DFT results

RPBE//rev-vdW-DF2 gives ring opening of adsorbed cyclo[CCCHCHCH] to CCHCHCHC* on Ru(10-11) (remark: no saddle, as the path falls straight to the products) an Ea along the proposed path (from the adsorbed reactant) of 0.42 eV. rev-vdW-DF2 gives the reaction HCl* → Cl* + H* on Mo(321) (remark: this method missed its lab check; no saddle, as the path falls straight to the products) an Ea along the proposed path (from the adsorbed reactant) of 0.00 eV and an apparent activation energy along the proposed path, relative to the reactant in the gas phase of -0.41 eV. r2SCAN+rVV10//rev-vdW-DF2 gives the reaction WOI2* → WOI* + I* on Si-terminated tetragonal WSi2(112) (remark: the same calculation in rev-vdW-DF2 missed its lab check; the surface itself rearranges; no saddle, as the path falls straight to the products; the top lies below the separated reactants or products) an Ea along the proposed path (from the adsorbed reactant) of -0.19 eV. optB88-vdW//rev-vdW-DF2 gives SiBrCl_ad → SiCl_ad + Br_ad on TiSi2(021) (C49 phase, Si termination, axes b > c > a) (remark: the same calculation in rev-vdW-DF2 missed its lab check; the surface itself rearranges; no saddle, as the path falls straight to the products) an Ea along the proposed path (from the adsorbed reactant) of 0.10 eV. rev-vdW-DF2 predicts that the decomposition of surface-bound O3 to surface-bound O2 and oxygen adatom on Ir(111) (remark: this method missed its lab check; it probably has a faster way to split; no saddle, as the path falls straight to the products; the top lies below the separated reactants or products) has an Ea along the proposed path (from the adsorbed reactant) of -0.01 eV and an apparent activation energy along the proposed path, relative to the reactant in the gas phase of -2.68 eV. RPBE//rev-vdW-DF2 predicts that the reaction Al(CH3CH(CH2)CH3)2(CH2CHCH2)* → Al(CH3CH(CH2)CH3)2* + CH2CHCH2* on Al/Co-terminated CoAl(110) (remark: a bond is so stretched that an adsorbate may be little more than its pieces; the program warned about an electronic state; no saddle, as the path falls straight to the products; the top lies below the separated reactants or products) has an Ea along the proposed path (from the adsorbed reactant) of -0.03 eV. RPBE//rev-vdW-DF2 predicts that the elementary step SiHCl* → SiCl* + H* on Si-terminated MoSi2(10-11) (hexagonal phase) (remark: an earlier saddle may be higher; no saddle was found on the path) has an Ea along the proposed path (from the adsorbed reactant) of 0.06 eV. r2SCAN+rVV10//rev-vdW-DF2 predicts that the reaction Ru(Cp)* → Ru* + (Cp)* on Al-terminated RuAl(100) (remark: the same calculation in rev-vdW-DF2 missed its lab check; no saddle, and the path may rise further; the top lies below the separated reactants or products) has an Ea along the proposed path (from the adsorbed reactant) of 1.60 eV. RPBE//rev-vdW-DF2 gives the elementary reaction Al(CH3CH(CH2)CH3)3(ad) → Al(CH3CH(CH2)CH3)2(ad) + CH3CH(CH2)CH3(ad) on IrAl(110) (Al/Ir-terminated) (remark: no saddle, as the path falls straight to the products; the reactant is unbound in this method, so this means little; the top lies below the separated reactants or products) an Ea along the proposed path (from the adsorbed reactant) of -0.25 eV. optB88-vdW//rev-vdW-DF2 gives the reaction Al(CH3CH(CH2)CH3)2Br* → Al(CH3CH(CH2)CH3)Br* + CH3CH(CH2)CH3* on Al-terminated Al3Ti(110) (remark: the same calculation in rev-vdW-DF2 missed its lab check; no saddle, as the path falls straight to the products; the top lies below the separated reactants or products) an Ea along the proposed path (from the adsorbed reactant) of -0.08 eV and an apparent activation energy along the proposed path, relative to the reactant in the gas phase of -1.52 eV. RPBE//rev-vdW-DF2 gives the reaction SiH2* → SiH* + H* on Co(0001) (remark: no saddle was found on the path) an Ea along the proposed path (from the adsorbed reactant) of 0.33 eV. r2SCAN+rVV10//rev-vdW-DF2 gives the reaction Al(C2H5)Cl* → Al(C2H5)* + Cl* on Al-terminated Al3Ta(110) (remark: the same calculation in rev-vdW-DF2 missed its lab check; no saddle was found on the path; the top lies below the separated reactants or products) an Ea along the proposed path (from the adsorbed reactant) of 0.42 eV.